Pb₃GeS₂Se₂ (Cmmm); DFT (r2SCAN); volume: 26.3 Å³ per atom
K2CaH4 (I4/mmm); DFT (LDA); volume: 18.0 Å³ per atom